{"compound": "Sc2IrNi3", "space_group": "R-3m", "system": "neutral Ni vacancy, 24-atom cell", "method": "rMS-RPBEl", "density of states within about 0.4 eV of the Fermi level [states/eV per atom]": 0.881}
{"compound": "PS12Sb7", "space_group": "Pm", "method": "rev-vdW-DF2", "formation energy [eV/atom]": -0.35}